crystal, symmetry, system, functional, remark, result, experimental value
rhombohedral LaRhF6, "R-3, no. 148", -, N12, doubtful, electron effective mass 2.86 m_e, -
CaClI, C2/m, -3% uniaxial strain along [001], rVV10, -, lowest optical phonon at the zone centre (negative if imaginary) 42.19 cm⁻¹, -
rhombohedral Zr3N4 (zirconium(IV) nitride), "R-3m, no. 166", -, DFT-PBEsol, -, calculated band gap 0.99 eV, Zr3N4 (phase not stated): band gap 2.2 eV (approximate value)
cubic Y3InN, "Pm-3m, no. 221", -, r2SCAN+rVV10, -, formation energy -1.24 eV/atom, -
trigonal HgMg3STe3, "P3m1, no. 156", -, DFT (LDA), without LO-TO splitting, highest zone-center phonon 370 cm-1, -
tetragonal Ti2W2CN, "I-4m2, no. 119", -, LDA (VWN), -, density of states within about 0.2 eV of the Fermi level 0.734 states/eV per atom, -
hcp titanium, -, [11-20] axis strained uniaxially by -1%, AM05, -, "density of states within about 0.2 eV of the Fermi level 1.141 states/eV per atom; mean Fermi velocity 2.675 10⁵ m/s; energy relative to the unstrained cell 1.014 meV/atom; uniaxial stress, positive in tension -1.428 GPa", -
triclinic Cs2Ag2HfSe3S, "P1, no. 1", -, rev-vdW-DF2, -, volume 31.2 Å³/atom, -
tetragonal LiCd2AlO4, "I-42m, no. 121", keeping the LiZn2AlO4 lattice, DFT-PBEsol, -, lowest optical phonon at the zone centre (negative if imaginary) 95.61 cm⁻¹; mean electronic relative permittivity 4.221; long-wavelength refractive index (mean over directions) 2.055; birefringence (extraordinary less ordinary index) 0.018, -
TiW, Imma, -, PBEsol+DMFT, -, largest lasting moment of a d shell in the paramagnet 0.124 μB; largest instantaneous moment of a d shell 1.609 μB; mass enhancement of the quasiparticles 1.091, -
trigonal In8P4As3Sb, "P3m1, no. 156", -, DFT-HSE06, -, volume 27.8 Å³/atom, -
rhombohedral SrAlInSnO6, "R3, no. 146", +2% (11-20) biaxial strain, DFT-r2SCAN, -, "energy relative to the unstrained cell 7.258 meV/atom; mean in-plane stress, positive in tension 3.896 GPa", -
trigonal Sr2CaSe3, "P-3m1, no. 164", -, DFT-r2SCAN, -, density 4.266 g/cm³; mean distance to the nearest neighbour 3.067 Å; lattice constant a 4.361 Å; lattice constant c 10.69 Å; mean distance from the Se site to its 6 nearest neighbours 3.085 Å, -
tetragonal BePbSb2, "I-42d, no. 122", -, PET-OMAD-S (machine-learned potential), -, bulk modulus 46 GPa, -
cubic AgPtCu4, "F-43m, no. 216", -, PET-OMAD-S (machine-learned potential), -, lowest optical phonon at the zone centre (negative if imaginary) 63.76 cm⁻¹, -
trigonal BaMgAsH, "P3m1, no. 156", keeping the BaMgSbH lattice, DFT-PBEsol, -, calculated band gap 1.12 eV, -
rhombohedral NaSnSb, "R3m, no. 160", -, DFT-r2SCAN, doubtful: the gap is so narrow that the bands may be crossed or inverted, calculated band gap 0.14 eV, -
cubic CaHe2TiF6, "Fm-3m, no. 225", -, DD-RSH-CAM, -, calculated smallest direct gap 12.04 eV, -
rhombohedral Lu2AsTe, "R-3m, no. 166", -, DFT-HSE06, -, formation energy -1.57 eV/atom, -
orthorhombic Nb3W3Mo3Mn2Fe, "Imm2, no. 44", -, SevenNet-0 (machine-learned potential), -, shear modulus (Hill average) 38.82 GPa; Young's modulus (Hill average) 110.1 GPa; highest zone-centre vibration of the computed cell 227.3 cm⁻¹; energy of mixing from NbWMoMn and NbWMoFe in the F-43m structure -9.007 meV/atom; Poisson's ratio (Hill average) 0.418; longitudinal speed of sound in a polycrystal 4.871 km/s, -
monoclinic Cs2GeS3, "C2/m, no. 12", -, PET-MAD-S 1.6 (machine-learned potential), -, volume 34.6 Å³/atom, -
PdAl, P213, -, PET-OMat-S (machine-learned potential), -, volume 14.7 Å³/atom, -
SrLaCuIn, F-43m, -, DFT-PBEsol, without LO-TO splitting, highest zone-center phonon 129 cm-1, -
La2Ru2GeSi, P4mm, -, PET-MAD-S 1.6 (machine-learned potential), -, lowest optical phonon at the zone centre (negative if imaginary) 80.39 cm⁻¹, -